Computed values

Cl-terminated Si0.5Ge0.5(100)-(2×1) (one Cl per dimer atom), surface Cl atom (bonded to Si of the adsorbate; 2.4 Å above the adsorbate-free surface's top heavy atom) beside reacted trisilylamine (split into ClH8NSi3 (with Cl from the slab, with no bond to the surface) and H (on Ge)), coverage 0.82 per nm²
functional: r2SCAN+rVV10
remark: one random arrangement of the alloy; other products may be lower
bond length between surface Cl and adsorbate Si: 2.07 Å

Si(100)-(2×1) with one OH and one H coadsorbed on each dimer in a non-alternating arrangement along the row, Cl atom (in Cl2Si; bonded to Si; one of 2 alike) of reacted SiCl2 (turned into Cl2HOSi (with OH from the slab, on Si)), coverage 0.85 per nm²
functional: r2SCAN+rVV10
remark: the surface is metastable, as it has a lower form; other products may be lower
bonded Cl–Si distance: 2.06 Å
height relative to the topmost heavy atom of the surface before adsorption: 2.1 Å

bare (001) surface of monoclinic HfO2, Cl atom (bonded to Si, and to 2 Hf of the surface; one of 2 alike) of intact adsorbed SiCl4, coverage 0.95 per nm²
functional: r2SCAN+rVV10
remark: the surface is metastable, as it has a lower form; at best metastable, as a reacted form is lower
bonded Cl–Si distance: 2.20 Å
length of the shortest bond from chlorine to surface hafnium: 2.61 Å
maximum Cl–Hf bond distance to the substrate: 3.13 Å
height relative to the topmost heavy atom of the surface before adsorption: 1.3 Å

β-Si3N4 (0001) facet functionalized with OH at 6.0/nm² and NH at 6.0/nm², Cl atom (bonded to Si; one of 5 alike) of intact adsorbed Si2Cl6, coverage 0.67 per nm²
functional: r2SCAN+rVV10
remark: the surface is metastable, as it has a lower form; partly dissociated, with a bond stretched by over 18%; a bond of the surface opens
bonded Cl–Si distance: 2.04 Å
height relative to the topmost heavy atom of the surface before adsorption: 3.2 Å